DFT results

* Ge–O bond cleavage in GeH(GeH$_3$)$_2$–OH (germanium cluster model) by HF in aqueous solution, explicit solvation by 3 further H2O, 1 mol dm⁻³ etchant, by an associative mechanism: ωB97M-V/SMD//B3LYP-D4 (remark: this method missed its lab check; no saddle was found, so a constrained structure stands in for it) electronic energy ΔE of the second TS (rupture of the Ge–O bond) measured from the separated reactants -40.7 kJ mol⁻¹
* the gas-phase ion-pair formation e⁻ + SiCl(OH)2 → SiCl(OH)⁺ + OH⁻ + e⁻: ωB97M-V//ωB97X-D3(BJ) (remark: not checked against measurements) thermodynamic threshold (T = 0 K) 10.99 eV
* a-HfO$_2$ (6.7 OH/nm²), reaction Hf(NMe2)4 → HfC8H24N4(H)* (in which the surface's O-H bond parts, with what it took from the surface in brackets; Hf(NMe2)4 = tetrakis(dimethylamido)hafnium) at a full inhibitor layer of hexamethyldisilazane (bound by SiMe3(NHSiMe3) + H* → SiC3H9* + SiC3H11N; 2.5 per nm²), 1.19 nm² surface unit cell: r2SCAN+rVV10 (remark: not checked against measurements; one patch of a glass that a learned potential made) apparent activation energy relative to the separated reactants -0.47 eV, reaction barrier from the adsorbed state 0.35 eV, E$_{TS}$(inhibited) − E$_{TS}$(uninhibited), each at its best site 1.98 eV
* gaseous Ni(CO)3(NCMe), name: (acetonitrile)tricarbonylnickel: binary-encounter-Bethe (BEB) theory on Hartree-Fock orbitals with an ωB97M-V threshold (remark: not checked against measurements; its ionization threshold is unsure; Hartree-Fock's electronic state may differ from DFT's) ⟨σ$_{ion}$ v⟩ for Maxwellian electrons at kT_e = 2 eV 5.7e-16 m³/s, ⟨σ$_{ion}$ v⟩ for Maxwellian electrons at kT_e = 3 eV 3.1e-15 m³/s, ⟨σ$_{ion}$ v⟩ for Maxwellian electrons at kT_e = 5 eV 1.7e-14 m³/s, ⟨σ$_{ion}$ v⟩ for Maxwellian electrons at kT_e = 10 eV 9.4e-14 m³/s
* tetramethylethylenediamine adsorbed on hydroxylated α-Al2O3(0001), with 15.3 bridging OH per nm², undissociated, 0.73 molecules/nm²: r2SCAN+rVV10 q$_{ads}$ (Bader, net) 0.07 e, adsorption-induced vacuum level shift -0.05 eV
* 3C-SiC (F-43m, cubic), defect pair of H at an interstitial site and a missing Si atom, 3C polytype, charge 0, spin 3/2, about C3v symmetry, nucleus: Si with 4 C at 1.85 to 1.89 Å, 1.85 Å from the atom with the most spin, mean of 6 alike: HSE06 (remark: a state with opposed spins is lower; not HSE06's ground state; the isotropic part lacks core polarization) ²⁹Si principal hyperfine coupling constant (smallest in magnitude) 10.6 MHz, ²⁹Si hyperfine parameter A$_2$ (principal values ordered by magnitude) 10.7 MHz, silicon-29 hyperfine interaction along the principal axis of strongest coupling 11.2 MHz
* wz-GaN:Mg,Ti with 8.33% Mg and 8.33% Ti as percentages of all cation sites, (0001) film, equibiaxial strain -2%, one SQS realization (Ga$_{40}$Mg$_4$Ti$_4$N$_{48}$), single polarization domain: r2SCAN+rVV10 (remark: not checked against measurements) C$_{11}$ 361 GPa, C$_{12}$ 163 GPa, C$_{13}$ 114 GPa, C$_{33}$ 386 GPa, C$_{44}$ 82 GPa
* polar orthorhombic (Pca21) ZrO2 with Sc on 6.25% of the cation sites and compensating vacancies on 1.56% of the O sites, (111) film at +1% biaxial strain, one quasi-random Zr30Sc2O63 cell, uniform polarization reversal with the polar and spacer layers swapping roles: r2SCAN (remark: not checked against measurements) polarisation switching barrier 28.1 meV per formula unit, energy difference between the reversed and initial states at fixed dopant positions 8.8 meV per formula unit, spontaneous polarization P$_s$ (half the switched charge along c) 44.5 μC cm⁻²
* amorphous SiO2 with 4.1 OH per nm², MoCl5 adsorbed on a full inhibitor layer of butylphosphonic acid (bound by BuPO3H2 + OH* → PC4H10O3* + H2O; 3.4 per nm²), 1.45 nm² cell: r2SCAN+rVV10 (remark: not checked against measurements; one patch of a glass that a learned potential made; the slab has a lower form) adsorption energy for molecular (undissociated) adsorption, negative if favorable -0.80 eV
* a-TiO$_2$ (4.1 OH/nm²), tricarbonyl(1,3-cyclohexadiene)ruthenium adsorbed, supercell area 1.46 nm², p$_{gas}$ = 10 Pa: transition-state theory on optB88-vdW//r2SCAN+rVV10 (remark: not checked against measurements; one patch of a glass that a learned potential made) log10 of the equilibrium site occupancy (fraction of sites) by the intact molecule at 250 °C, neglecting reactions -4.2
* gas-phase dissociative electron attachment e⁻ + SiCpH3 → SiH3⁻ + Cp: ωB97M-V//ωB97X-D3(BJ) (remark: not checked against measurements) thermodynamic threshold (T = 0 K) 1.56 eV
* the aqueous cleavage of the Si-O bond of Si(OSiH3)3-OH (a cluster model of SiO2) by HF2⁻, 3 further explicit waters, etchant at 1 mol/L, associative path: ωB97M-V/SMD//B3LYP-D4 (remark: this method missed its lab check) electronic complexation energy (reactant complex minus separated reactants) -47.3 kJ mol⁻¹, electronic energy of the first transition state (Si–F bond formation with 2 hydrogen transfers) with respect to the isolated reactants -29.0 kJ mol⁻¹, electronic energy of the first intermediate (adduct) relative to the separated reactants -50.9 kJ mol⁻¹, electronic energy change from the isolated reactants to transition state 2 (2 transfers of hydrogen) -27.2 kJ mol⁻¹, electronic energy of the addition intermediate Int2 relative to the separated-reactant asymptote -45.9 kJ mol⁻¹, ΔE(TS3, Si–O cleavage) relative to isolated reactants -33.1 kJ mol⁻¹
* silicon (amorphous, hydrogenated, 10 at.% H, cell formula H$_{12}$Si$_{108}$), reaction Si-Si + H2O → Si-OH + H-Si of one molecule with one Si-Si bond, lowest value found among bonds of this type: rev-vdW-DF2 on r2SCAN+rVV10 geometries (remark: barely checked against measurements; a learned potential made the glass; some cells of the glass have a lower form; probably about 0.2 eV too low, to judge by coupled cluster on molecules) transition-state energy relative to the gas-phase molecule and pristine glass 0.71 eV
* dimerized Si(100) (2×1) carrying 0.8 Cl atoms/nm² on former H sites of an adlayer of one H per dimer atom, recoil ejection of SiCl from the surface, recoil group: whole SiCl, direction: outward normal, Si-Si bonds to surface: 3, depth of group's Si below highest atom: 1.94 Å, cell: 1.18 nm², temperature: 0 K: r2SCAN molecular dynamics (remark: this method missed its lab check on differences between elements' cohesive energies; the threshold for a recoil of one of its atoms alone could be quite different) threshold recoil energy 9.48 eV, ratio of the recoil energy threshold to the removal energy with atoms held fixed 1.48
* hexagonal Mg2Ni (P6222), r2SCAN structure: r2SCAN ballistic conductance per unit area across the (0001) plane 0.578 ×10¹⁵ S/m², ballistic conductance per unit area across the (10-10) plane 0.461 ×10¹⁵ S/m², ballistic conductance per unit area across the (11-20) plane 0.465 ×10¹⁵ S/m², ballistic conductance per unit area across the (10-11) plane 0.475 ×10¹⁵ S/m²
* amorphous In-Ga-Zn oxide (In:Ga:Zn = 4:2:3), In atom (bonded to 6 O; 3.67 Å from the defect) at an O vacancy holding one H (charge +1; as H on metal; the missing O was bonded to 3 In and 1 Zn; nearest metals In at 2.1 Å, In at 2.3 Å, Zn at 2.4 Å, In at 2.7 Å and Zn at 3.1 Å): r2SCAN (remark: not checked against measurements; a learned potential made the glass; without the cell's charged background, about 0.2 eV higher per unit of positive charge; with the core hole its sign may differ) In 1s XPS binding energy shift (initial-state approximation) referenced to the mean of all In sites in the defect-free film -0.18 eV, initial-state In 1s core-level binding energy shift relative to the same atom in the defect-free structure 0.17 eV
* the gas-phase dissociation SiH3(OiPr)⁺ → SiH3⁺ + OiPr: ωB97M-V//ωB97X-D3(BJ) (remark: not checked against measurements) E$_{diss}$ at 0 K 3.06 eV
* Cu atom inserted into amorphous Si$_2$N$_2$O, E$_F$ at midgap: DD-PBE0 on r2SCAN geometries (remark: not checked against measurements; a learned potential made the glass; the guest binds to a flaw of the glass in some cells) equilibrium charge state 1 e
* hydrogenated amorphous silicon carbonitride (SiCN:H) with 39% H (modelled as Si36N22C28H54), reaction Si-C + H2 → Si-H + H-C of one molecule with one Si-C bond, at one 1.85 Å bond picked as typical, with the attacked Si bonded to 1 H, 1 N and 2 C, and the leaving C to 1 H and 3 Si at angles of 106°, 110° and 116° to the bond: transition-state theory on r2SCAN+rVV10 (remark: not checked against measurements; the glass is a bond-switching model; other bonds change too; no tunnelling or back reaction) base-10 logarithm of the ZPE-inclusive rate prefactor in s⁻¹ at 25 °C 10.5, lg k at 400 °C (rate constant k in s⁻¹, reactant molecule already beside the bond) -13.6, reaction rate per bond at 400 °C in equilibrium with a gas reservoir at 1 bar (log10 of the value in s⁻¹) -17.4, base-10 logarithm of the ZPE-inclusive rate prefactor in s⁻¹ at 400 °C 10.4, lg k at 900 °C (rate constant k in s⁻¹, reactant molecule already beside the bond) -3.6, reaction rate per bond at 900 °C in equilibrium with a gas reservoir at 1 bar (log10 of the value in s⁻¹) -7.3
* OsAl (110) face, CsCl-type, carrying 15.7 deposited oxygen atoms per square nanometre, put down at random and annealed, averaged over 2 configurations, surface cell area 102 Å²: r2SCAN (remark: not checked against measurements; the bare face reconstructs in this cell) k∥-conserving fraction of electron reflection 0.46, fraction of electrons reflected into a different band 0.44
* amorphous In$_2$O$_3$, In atom (bonded to 6 O; 3.99 Å from the defect) at interstitial H (charge -1; as a hydroxyl; nearest metals In at 2.6 Å, In at 2.7 Å, In at 2.8 Å, In at 2.9 Å and In at 3.0 Å): LAK on r2SCAN geometries (remark: such values missed their lab check, which had only other elements; a learned potential made the glass; metals trap two of the electrons, and in HSE06 such forms are almost never as stable as charge +1; includes a lasting rearrangement of the glass) ¹¹⁵In C_Q -188 MHz
* CuAl$_2$ (I4/mcm, tetragonal), Ga replacing Cu, chemical potentials bounded by the elemental phases or spontaneous vacancy formation, competing compounds not considered: r2SCAN (remark: not checked against measurements) dissolution energy of Ga from bulk Ga (Cu-rich) 0.81 eV, dissolution energy of Ga from bulk Ga (Al-rich) 0.33 eV
* adlayer of atomic C on Ni-terminated δ-Ni$_2$Si(100) (axes b < a < c), 1.05 nm² surface supercell: rev-vdW-DF2 (remark: not checked against measurements; the surface itself rearranges) average formation energy per adsorbate at a coverage of 3.8 nm⁻², relative to gas-phase CH$_4$ and H$_2$ 2.63 eV, average formation energy per adsorbate at a coverage of 5.7 nm⁻², relative to gas-phase CH$_4$ and H$_2$ 2.70 eV
* NH$_2$/NH$_3$-terminated GaN(0001) (3:1, one adsorbate on each top Ga atom), surface N atom (bonded to 3 H and Ga; donating 3 H bonds to N; level with the surface's top heavy atom; one of 3 alike): r2SCAN+rVV10 (remark: the slab has an unscreened polarization field) d$_{min}$(N–H) 1.02 Å, largest bonded N–H distance 1.04 Å, bonded N–Ga distance 1.99 Å, r(H···N) of the shortest donated H-bond 1.98 Å